DFT results

## cubic ordered In0.25Al0.75P (P-43m), sodium substituting for aluminum, an ordered alloy
DD-RSH-CAM results
emission width at 300 K (electron capture at charge -1): 0.32 eV

## CH3N(CH)CH3 adsorbed on Al/Cu-terminated θ-CuAl2(101)
r2SCAN+rVV10//rev-vdW-DF2 results
remark: the same calculation in rev-vdW-DF2 missed its lab check
formation energy (against CH4(g), NH3(g) and H2(g)): 3.19 eV

## hydroxylated (101) face of α-cristobalite SiO2 with 4.9 OH nm⁻² present as single silanols, band of the C-H stretch of CH3 bonded to N (the higher in wavenumber of 2 such; 4 modes per cell) at the reacting site after the step O-SiMe3* + Sn(NMe2)4 → O-Sn(NMe2)3* + SiMe3(NMe2) (earlier: SiMe3(NMe2) binds at O-H and loses NMe2 as HNMe2), 1.6 nm² cell
DFT-PBEsol results
remark: such values missed their lab check in r2SCAN+rVV10; the product may have lower forms
harmonic wavenumber (intensity-weighted mean): 2933 cm-1

## Al(N(CH3)2)* dissociating to Al* + N(CH3)2* on RuAl(110) terminated by both Al and Ru
harmonic transition-state theory on r2SCAN+rVV10//rev-vdW-DF2 results
remark: the same calculation in rev-vdW-DF2 missed its lab check on barriers; the slab's lower magnetic state isn't used
log10 of the forward rate constant in s⁻¹ (200 °C): 2.7
log10 of the forward rate constant in s⁻¹ (300 °C): 4.2
log10 of the forward rate constant in s⁻¹ (400 °C): 5.2
log10 of the backward rate constant in s⁻¹ (300 °C, per site at unit coverages): 8.9

## gaseous Ir(C5Me5)(cod), from the crystal with space group P21/c, 4 formula units per primitive cell, hypothetical packing copied from the Co analogue
rev-vdW-DF2 results
lowest harmonic wavenumber: 12 cm-1

## Se at the Σ9 symmetric tilt boundary with GB plane (114) and tilt axis [1-10] in bcc Mo, one solute atom per 0.84 nm²
DFT-PBEsol results
remark: the same calculation in r2SCAN missed its lab check
segregation energy from a substitutional site in bulk Mo (negative if bound) (most stable site): -1.64 eV

## H penetration TS at CoSi2(110) (Co/Si-terminated), the most weakly bound atom of an adsorbed layer of 9.9 H atoms/nm² (8 per cell), with the others left on the surface, between its most stable site up to 2.15 Å deep and that 2.15 to 4.3 Å deep
rev-vdW-DF2 results
vibrational frequency of H in the fixed host (lower of two modes across the path): 852 cm⁻¹
vibrational frequency of H in the fixed host (higher of two modes across the path): 1584 cm⁻¹

## clean NiSi(010) (Pnma setting, b the shortest axis), O atom (bonded to H and Si, and to Si of the surface) of intact adsorbed SiMe3(OH), coverage 0.89 per nm²
r2SCAN ΔSCF on r2SCAN+rVV10 geometries results
remark: not checked against measurements; the thin slab distorts; the surface is metastable, as it has a lower form
core-level O 1s binding-energy shift (relative to O bonded to H and Si in gaseous SiMe3(OH), after adding the adsorbate-free surface's work function): 0.05 eV
initial-state part of the O 1s shift (relative to O bonded to H and Si in gaseous SiMe3(OH), after adding the adsorbate-free surface's work function): 3.23 eV
final-state (screening) part of the O 1s shift (relative to O bonded to H and Si in gaseous SiMe3(OH), after adding the adsorbate-free surface's work function): -3.18 eV